First-principles data

reaction Ni(acac)* + H* → Ni* + Hacac* on Si-terminated NiSi2(111), Hacac: acetylacetone (enol), acac: acetylacetonate | RPBE//rev-vdW-DF2 (remark: this method puts whole depositions too far uphill) | ΔE of reaction with adsorbates at infinite separation 0.39 eV
the reaction N(CH3)2* → CH3NCH2* + H* on Si-terminated HfSi(210) (axes b < c < a) | r2SCAN+rVV10//rev-vdW-DF2 (remark: the same calculation in rev-vdW-DF2 missed its lab check) | reaction barrier measured from the adsorbed reactant 0.95 eV
wurtzite aluminium nitride (P6₃mc), O_N-Hᵢ associate, charge +1, spin 1/2, about Cs symmetry, nucleus: O with 4 Al at 1.93 to 1.98 Å, part of the defect, 2.32 Å from the atom with the most spin | HSE06 (remark: this charge is never the stable one) | spin-up minus spin-down p occupation in the atom's PAW sphere 0.019 electrons
Al₃Zr (zirconium trialuminide) (Pm3̄m) | PBEsol (remark: not checked against measurements) | Schottky defect formation energy per formula unit, non-interacting defects 2.88 eV | formation energy of a well-separated antisite pair 2.43 eV | Al Frenkel pair formation energy for well-separated defects 4.19 eV | Zr Frenkel pair formation energy for well-separated defects 4.31 eV
gas-phase dissociation RhCp(CO)(PMe3)⁻ → RhCp(CO)⁻ + PMe3 | ωB97M-V//ωB97X-D3(BJ) (remark: not checked against measurements; the ion is at best metastable; a dipole-bound anion wouldn't show in this basis) | energy change on dissociation at 0 K 0.86 eV
the gas-phase dissociation La(CF3)2 → La(CF3) + CF3 | B2GP-PLYP-D3(BJ)//ωB97X-D3(BJ) (remark: not checked against measurements; the neutral has a lower form) | bond dissociation energy at 0 K 3.34 eV
gas-phase dissociative ionization e⁻ + tBuF → CH3CF(CH2)CH3⁺ (rearranged) + H + 2 e⁻, parent molecule: tert-butyl fluoride | ωB97M-V//ωB97X-D3(BJ) | reaction threshold energy from thermochemistry at 0 K 11.21 eV
OH-terminated amorphous HfO₂ (6.7 OH nm⁻²), F atom (bonded to Si) of intact adsorbed SiF4, adsorbate coverage of 0.84 per nm² | r2SCAN ΔSCF on r2SCAN+rVV10 geometries (remark: its lab check passed, but had no case like this; one small patch, and a learned potential made the glass) | F 1s XPS binding energy referred to the vacuum level of the surface before adsorption and calibrated to a single measured peak 689.84 eV
clean amorphous InGaZnO₄, C atom (bonded to 2 H and C, and to O of the surface) of intact adsorbed C2H4, adsorbate coverage of 0.86 per nm² | HSE06 ΔSCF on r2SCAN+rVV10 geometries (remark: its lab check passed, but had no case like this; one small patch, and a learned potential made the glass; a bond of the surface opens) | C 1s XPS binding energy referred to the vacuum level of the surface before adsorption and calibrated to a single measured peak 291.64 eV
otherwise hydrogen-covered silicon (110) face, band of the antisymmetric Ge-H stretch of GeH3 bonded to Si (one mode per cell) at the reacting site before the step GeH3* → GeH* + H2(g) (at two bonded surface atoms (Si-GeH3 and Si-H)), slab model with a cell area of 1.3 nm² | rev-vdW-DF2 | bond length averaged over the stretching bonds 1.545 Å
Si–N bond cleavage by aqueous HF₂⁻ in the silicon nitride cluster model Si(NH₂)₂(OH)-NHSiH₃, explicit solvation by 3 further H2O, 1 mol dm⁻³ etchant, by an associative mechanism | ωB97M-V/C-PCM//B3LYP-D4 (remark: this method missed its lab check; the change with temperature is unreliable; probably overstates the barrier, as another protonated group would leave first; ωB97M-V's Si-N barriers are far below those from measured etch rates) | per-bond log10 TST rate (rate in s⁻¹) for 1 M etchant at T = 80 °C 1.4
second transition state in the aqueous cleavage of the Si-N bond of Si(NH2)3-NH2 (a cluster model of silicon nitride) by acid hydrolysis with H3O⁺, 3 further explicit waters, etchant at 1 mol/L, associative path; at this point: 3 H transfers | B3LYP-D4/C-PCM | Si–N_LG distance (LG: leaving group) 2.042 Å | unsigned wavenumber of the imaginary mode 232 cm^-1
aqueous Hf(OH)3-OZr(OH)3, before any attack on the bond shown by the dash | B3LYP-D4/C-PCM | Hf–O_LG distance (LG: leaving group) 1.969 Å
the gas-phase reaction Ta(nPr)Cl4 → TaHCl4 + propene | ωB97M-V//PBE0-D3(BJ) (remark: not checked against measurements; the saddle lies below the separated products) | single-step enthalpy barrier at 298 K 86.9 kJ/mol | Gibbs activation energy of the one-step reaction at 298 K and 1 bar 89 kJ/mol | Gibbs activation energy of the one-step reaction at 500 K and 1 bar 90 kJ/mol | Gibbs activation energy of the one-step reaction at 700 K and 1 bar 89 kJ/mol
hcp Ru(0001) / D022 Al3Hf(112) junction, lower crystal first, 14:3 ratio of surface cells, max. strain 2.9%, 25° between close-packed directions of adjacent crystals | PBEsol + Landauer transport (remark: the same calculation in r2SCAN missed its lab check on sharp joins of pure metals; an idealized interface) | specific resistance (resistance × area) 2.34 fΩ m² | mean electron reflectance for upward incidence from the lower Ru 83.9 % | mean interface reflection probability for electrons from the upper Al₃Hf 42.6 % | G/A (Landauer) 0.2703 ×10¹⁵ S/m²
GaN (wurtzite), Li content 4.17% and Si content 8.33% of cation sites, 0 GPa, Ga₄₂Si₄Li₂N₄₈ quasirandom supercell, single configuration, one polar domain | r2SCAN (remark: not checked against measurements) | stress-form piezoelectric constant (e33) 0.74 C m⁻² | stress-form piezoelectric constant (e31) -0.39 C m⁻² | stress-form piezoelectric constant (e15) -0.27 C m⁻² | effective thin-film piezoelectric coefficient e31,f -0.56 C m⁻²
2H-tungsten(IV) selenide (P6₃/mmc), Fe_W defect | DD-RSH-CAM (remark: this charge state isn't settled) | nearest-neighbour Fe–Se distance, charge state -4 2.53 Å | off-center displacement of Fe (charge state -4) 0.01 Å
Mo₆InSe₈ Chevrel phase, r2SCAN-relaxed structure | r2SCAN with spin–orbit coupling + Boltzmann transport with a constant relaxation time (remark: the same calculation in r2SCAN missed its lab check on Hall coefficients for a constant mean free path; a component's sign depends on the scattering that is assumed) | low-field ordinary Hall constant at 295 K for a field applied along the a direction (positive if hole-like) -7.22 ×10⁻¹⁰ m³/C | normal Hall coefficient at 295 K in a weak magnetic field parallel to c (negative for n-type conduction) -7.47 ×10⁻¹⁰ m³/C | orientationally averaged weak-field ordinary Hall coefficient at 295 K -7.30 ×10⁻¹⁰ m³/C
surface-bound CH₂NH on (101̄1)-oriented hexagonal MoSi₂ with silicon termination | rev-vdW-DF2 | smallest bond length between C of the adsorbate and Si of the surface 1.93 Å | smallest bond length between N of the adsorbate and Si of the surface 1.84 Å | smallest bond length between N of the adsorbate and Mo of the surface 2.28 Å | d_C–H of the adsorbed species 1.10 Å | d_C–N of the adsorbed species 1.50 Å | d_N–H of the adsorbed species 1.02 Å
gas-phase ion-pair formation e⁻ + BH2(tBu) → BH2⁻ + tBu⁺ + e⁻ | ωB97M-V//ωB97X-D3(BJ) (remark: not checked against measurements; a ground state's spin is unsure) | reaction threshold energy from thermochemistry at 0 K 10.46 eV
direct dissociation of CF* to adsorbed C and adsorbed F over Rh(211) | rev-vdW-DF2 (remark: this method missed its lab check) | reaction barrier measured from the adsorbed reactant 0.73 eV
gas-phase ion-pair formation e⁻ + Rh(iPr-amd)(CO)2 → Rh(CO)2⁻ + iPr-amd⁺ (rearranged) + e⁻, iPr-amd: N,N'-diisopropylacetamidinato | r2SCAN-D4//ωB97X-D3(BJ) (remark: not checked against measurements) | reaction threshold energy from thermochemistry at 0 K 7.43 eV
O₂_i molecule in a-In-Ga-Zn-O at an In:Ga:Zn atomic ratio of 3:1:1, adjacent to a void, where the 0 charge state is a spin-triplet O₂ molecule with one O coordinated to no cation and the other to In at 2.61 Å, Fermi energy at the conduction band edge, with respect to gaseous O₂ | DD-PBE0 (remark: a learned potential made the glass; not checked against measurements, and a related check on crystals missed; without dispersion; one site in one model) | charged-state formation energy (q = 0) 1.25 eV | charged-state formation energy (q = -1) 0.52 eV | charged-state formation energy (q = -2) 0.32 eV
Ta replacing Al at the 180° (112̄0) DW in wurtzite-phase AlN, armchair IDB with a defect of charge +2 per 107 Å² of wall, coherent flat-wall migration | LDA on r2SCAN+rVV10 geometries (remark: not checked against measurements) | total barrier to moving the same area of domain wall with no defect present 1.946 eV
cuprite red copper oxide, N_O-Hᵢ associate, charge 0, atom: N with 1 H at 1.05 Å and 4 Cu at 1.84 to 1.92 Å, part of the defect | r2SCAN | ground-state Bader charge of N -1.27 e
dehydrated a-SiO₂ (strained, exposed Si sites, 1.4 free OH nm⁻²), O atom (bonded to C, and to Si of the surface) of intact adsorbed CF3COOH, adsorbate coverage of 0.69 per nm² | HSE06 ΔSCF on r2SCAN+rVV10 geometries (remark: not checked against measurements; one small patch, and a learned potential made the glass; the surface is metastable, as it has a lower form; at best metastable, as a reacted form is lower) | O 1s XPS chemical shift referenced to the O atom bonded to C in the free CF₃COOH molecule 1.01 eV
gaseous IrS, name: iridium monosulfide | ωB97X-D3(BJ) | Ir–S distance 2.046 Å
monoclinic ZrO₂ (P21/c), in-plane cell vectors of the polar phase's (101) plane scaled by +3% biaxial strain, own orientation of lowest energy | r2SCAN+rVV10 | effective number of nearest neighbors of Zr 6.7 | average bond length lav of Zr 2.131 Å | effective number of nearest neighbors of O 3.4 | average bond length lav of O 2.128 Å
Pca2₁ Hf₀.₅Zr₀.₅O₂ with 6.25% Y on cation sites, compensated by vacancies on 1.56% of O sites, (001) film, -3% biaxial strain, Hf₁₅Zr₁₅Y₂O₆₃ SQS cell, single domain, axis 1 = long axis, axis 3 ∥ P (fluorite reference) | r2SCAN (remark: not checked against measurements) | stiffness matrix element C44 90 GPa | stiffness matrix element C55 92 GPa | stiffness matrix element C66 139 GPa
amorphous In-Ga-Zn-O (In:Ga:Zn = 4:1:1), O atom (bonded to 4 In at 2.09 to 2.26 Å), quenched sample no. 3, free of defects | LAK on r2SCAN geometries (remark: such values missed their lab check; a learned potential made the glass) | ¹⁷O quadrupolar coupling constant C_Q 2.24 MHz
amorphous In-Ga-Zn-O (In:Ga:Zn = 1:1:4), O atom (bonded to 2 Ga and 2 Zn at 1.91 to 2.05 Å), quenched sample no. 2, free of defects | r2SCAN with semicore states (remark: such values missed their lab check; a learned potential made the glass; the sign means little, as η is near 1) | ¹⁷O quadrupolar coupling constant C_Q -2.25 MHz
AbA BcB-stacked MoS₂ bilayer at 0° twist, anions in capital letters, lowest plane first, electric field D/ε0 applied along the stacking axis, positive bottom to top, atoms not allowed to move | HSE06 on r2SCAN+rVV10 geometries (remark: not checked against measurements) | calculated band gap under an applied electric field of -2 V/nm 1.637 eV | calculated band gap under an applied electric field of 0 V/nm 1.715 eV | calculated band gap under an applied electric field of 2 V/nm 1.577 eV